We ran HSE06 + transition-state theory with a kT/h prefactor on a regular Si-O bond near the boundary between an amorphous SiO2 layer and its amorphous InGaZnO4 underlayer (model 2) (2.1 Å into the amorphous SiO2 from interface 1, total charge 0, reaction: Si-O + H2 → Si-H + H-O) (remark: one path at one site in one model; may include a change elsewhere in the stack; not checked against measurements) and found that its log10 k_−1 (k_−1 in s⁻¹, reverse step, ZPE-corrected) at 125 °C is 2.4 and its log10 k_−1 (k_−1 in s⁻¹, reverse step, ZPE-corrected) at 400 °C is 6.9.